Simulation summary

In2CuAgS4 in P1 by LDA (remark: doubtful: it includes the strain energy of another functional's geometry) → energy per atom referenced to the I-42m atomic arrangement 30.16 meV atom⁻¹
face-centered cubic Li by LDA → bulk modulus B0 16 GPa [experiment: Li (Im-3m): bulk modulus = 11.5 GPa (compressibility)]
FeTaB in Cmcm, at a pressure of 8 GPa by HSE06 → electronic density of states near the Fermi level (within about 0.2 eV) 0.181 states/eV per atom, spin polarisation near the Fermi level -25.40 %, largest single-site spin moment (m_max) 2.835 Bohr magnetons
MnCu5P in P4/mmm by SevenNet-l3i5 (machine-learned potential) (remark: doubtful: it relaxed to a cell whose proportions differ from the given one's by over 8%) → atomic volume 13.2 Å3/atom
tetragonal WCaO4, +3% (100) biaxial strain, out-of-plane dimension fixed by r2SCAN → electron band mass 2.97 m_e
Ca9Te2SeC9 in P-62m by DD-PBE0 → calculated Eg (direct) 2.247 eV
GdCoGe3 in I4mm by HSE06 (remark: without LO-TO splitting) → maximum zone-center phonon frequency (no LO-TO splitting) 310 1/cm
Ca2NiN2 in C2/m, +0.5% uniaxial strain along [010] by LDA → electronic density of states near the Fermi level (within about 0.2 eV) 0.413 states/eV per atom
Zn2STe in I-42d by LDA (remark: doubtful: it includes the strain energy of another functional's geometry) → heat of formation -0.61 eV per atom
Sr2CoGe in R3m by PBEsol → heat of formation -0.27 eV per atom
In3Rh2Ru in I4/mmm, I4/mmm ordering, 67% unlike pairs by PBEsol (remark: doubtful: the average over energy may be far from the value at the Fermi level itself, and can even change the other way) → electronic density of states near the Fermi level (within about 0.4 eV) 0.339 states/eV per atom
MnS2 in R-3m, constrained to the TiS2 lattice by r2SCAN → largest single-site spin moment (m_max) 3.180 Bohr magnetons [experiment: unstrained MnS2 (pyrite, Pa-3): ordered moment = 5 μB (for Mn)]